PbZrCaSrO6 in R3, uniaxially strained by +1.6% along [1-100], zero transverse strain | r2SCAN meta-GGA | E_strained − E_unstrained: 2.787 meV atom⁻¹ | uniaxial stress σ (positive in tension): 3.905 GPa
Pb6SSe5 in C2/m, -1% isotropic strain within the (100) plane | DFT (PBEsol) | E_strained − E_unstrained: 1.313 meV atom⁻¹ | average in-plane normal stress (+ tensile, − compressive): -0.685 GPa